Within DFT (PBE), Be15Ti6Co8 (Fm-3m) is found to have a calculated gap between filled and empty bands at the mesh's k-points, which can be wider than the band gap (0 if under 0.1 eV) of 0.00 eV.
Within r2SCAN meta-GGA, Sr2Fe2F9 (P21) is found to have a calculated gap between filled and empty bands at the mesh's k-points, which can be wider than the band gap (0 if under 0.1 eV) of 0.00 eV.